| Crystal | System | Functional | Remark | Substrate work function before coating [eV] |
|---|---|---|---|---|
| bare Re(0001) | ordered monolayer of the amine C18H39N (R-NH2 → RNH2*, R = octadecyl), 5.08 molecules per nm², 1 per cell | optB88-vdW on rev-vdW-DF2 geometries | not checked against measurements; noisy by about 0.05 eV | 5.25 |